DFT results

CeLa3Cs4S8 (R-3m)
functional: r²SCAN+rVV10
net magnetization: 0.06 μ_B/atom

In2AgMgSc4 (R-3m)
functional: r²SCAN
resistivity–mean free path product along the worst axis: 22.9 ×10⁻¹⁶ Ω m²
transport spin polarization: -9 %